Calculated properties

r2SCAN gives an O atom (neighbours Ga at 1.87 Å (which has 4 O), Zn at 2.01 Å (4 O), In at 2.20 Å (5 O); 3.89 Å from the defect) at an O vacancy holding one H (charge -1; as H on metal; the missing O was bonded to 3 In and 1 Ga; nearest metals Ga at 2.0 Å, In at 2.2 Å, In at 2.3 Å, In at 2.7 Å and In at 3.0 Å) in amorphous InGaZnO4 of low density (5.53 g/cm³) (remark: not checked against measurements; a learned potential made the glass; metals trap two of the electrons, and in HSE06 such forms are almost never as stable as charge +1; without the cell's charged background, about 0.2 eV higher per unit of positive charge; with the core hole its sign may differ) an initial-state O 1s binding energy relative to the average for oxygen in the defect-free film of -0.12 eV and an initial-state ΔBE(O 1s) vs. the same atom without the defect of 0.27 eV. r2SCAN gives an O atom (bonded to 3 In and 1 Ga; to 2 In and 1 Ga without the defect; 2.89 Å from the defect) at an O vacancy (charge 0; the missing O was bonded to 2 In and 2 Zn; nearest metals Zn at 1.7 Å, In at 2.0 Å, Zn at 2.3 Å, In at 2.5 Å and In at 3.2 Å) in amorphous 3:1:2 indium-gallium-zinc oxide (remark: not checked against measurements; a learned potential made the glass; it may ionize in a larger cell; with the core hole its sign may differ) an initial-state O 1s binding energy relative to the average for oxygen in the defect-free film of 0.14 eV and an initial-state ΔBE(O 1s) vs. the same atom without the defect of 0.16 eV. r2SCAN predicts that an O atom (bonded to 2 In and 1 Zn; 2.86 Å from the defect) at an O vacancy (charge +2; the missing O was bonded to 4 In; nearest metals In at 2.1 Å, In at 2.3 Å, In at 2.6 Å, In at 2.7 Å and Zn at 3.0 Å) in amorphous In-Zn oxide (In:Zn = 1:1) (remark: not checked against measurements; a learned potential made the glass; includes a lasting rearrangement of the glass; without the cell's charged background, about 0.2 eV higher per unit of positive charge; with the core hole its sign may differ) has an initial-state O 1s binding energy relative to the average for oxygen in the defect-free film of -0.56 eV and an initial-state ΔBE(O 1s) vs. the same atom without the defect of -0.08 eV. r2SCAN gives an O atom (bonded to 1 In and 2 Ga; 3.59 Å from the defect) at interstitial H (charge -1; as H on metal; nearest metals Zn at 1.7 Å, Ga at 1.7 Å, Zn at 2.9 Å, Zn at 3.0 Å and In at 3.3 Å) in amorphous In-Ga-Zn oxide (In:Ga:Zn = 1:1:2) (remark: not checked against measurements; a learned potential made the glass; usually not the lowest form at this charge; includes a lasting rearrangement of the glass; without the cell's charged background, about 0.2 eV higher per unit of positive charge; with the core hole its sign may differ) an initial-state O 1s binding energy relative to the average for oxygen in the defect-free film of -0.73 eV and an initial-state ΔBE(O 1s) vs. the same atom without the defect of -0.36 eV. r2SCAN predicts that an O atom (bonded to 1 In and 3 Zn; 3.27 Å from the defect) at an O vacancy (charge +2; the missing O was bonded to 4 Zn; nearest metals Zn at 2.1 Å, Zn at 2.5 Å, Zn at 2.6 Å, Zn at 2.7 Å and Zn at 3.7 Å) in a-InZnO (In:Zn = 1:5) (remark: not checked against measurements; a learned potential made the glass; includes a lasting rearrangement of the glass; without the cell's charged background, about 0.2 eV higher per unit of positive charge; with the core hole its sign may differ) has an initial-state O 1s binding energy relative to the average for oxygen in the defect-free film of 0.36 eV and an initial-state ΔBE(O 1s) vs. the same atom without the defect of 0.03 eV. r2SCAN predicts that an O atom (neighbours In at 2.11 Å (which has 5 O), In at 2.14 Å (6 O), In at 2.19 Å (5 O), In at 2.55 Å (5 O); 3.18 Å from the defect) at an O vacancy holding one H (charge +1; as H on metal; the missing O was bonded to 3 In; nearest metals In at 2.0 Å, In at 2.2 Å, In at 2.5 Å, Ga at 3.4 Å and In at 3.4 Å) in a-InGaO (In:Ga = 1:1) (remark: not checked against measurements; a learned potential made the glass; without the cell's charged background, about 0.2 eV higher per unit of positive charge; with the core hole its sign may differ) has an initial-state O 1s binding energy relative to the average for oxygen in the defect-free film of 0.36 eV and an initial-state ΔBE(O 1s) vs. the same atom without the defect of 0.50 eV. r2SCAN predicts that an O atom (bonded to 1 In and 3 Zn; 3.38 Å from the defect) at an O vacancy (charge 0; the missing O was bonded to 1 In, 1 Ga and 2 Zn; nearest metals Ga at 1.7 Å, In at 1.8 Å, Zn at 1.9 Å, Zn at 2.8 Å and Zn at 2.9 Å) in amorphous 5:1:6 indium-gallium-zinc oxide (remark: not checked against measurements; a learned potential made the glass; with the core hole its sign may differ) has an initial-state O 1s binding energy relative to the average for oxygen in the defect-free film of 0.04 eV and an initial-state ΔBE(O 1s) vs. the same atom without the defect of 0.00 eV. r2SCAN gives an O atom (bonded to 4 In; to 3 In without the defect; 3.56 Å from the defect) at interstitial H (charge -1; as a hydroxyl; nearest metals In at 2.7 Å, In at 2.9 Å, In at 2.9 Å, In at 3.0 Å and In at 3.2 Å) in a-In<sub>2</sub>O<sub>3</sub> (remark: not checked against measurements; a learned potential made the glass; the structure isn't a minimum in HSE06; it may ionize in a larger cell; metals trap two of the electrons, and in HSE06 such forms are almost never as stable as charge +1; includes a lasting rearrangement of the glass; without the cell's charged background, about 0.2 eV higher per unit of positive charge; with the core hole its sign may differ) an initial-state O 1s binding energy relative to the average for oxygen in the defect-free film of -0.77 eV and an initial-state ΔBE(O 1s) vs. the same atom without the defect of -0.54 eV.